We ran LDA on Ge2In2Te5 (P-3m1) and found that its formation energy is -0.2 eV atom⁻¹.
We ran r²SCAN on In4 Ni2 Y1 (I4/mmm, tetragonal) and found that its density of states N(E) averaged over approximately EF ± 0.2 eV is 0.584 states/eV per atom.